Calculated properties

The (10-11) surface of CaMg2Sb2 (space group P-3m1) (7.1 Å film) was studied in HSE06, where its calculated energy gap equals 1.7 eV.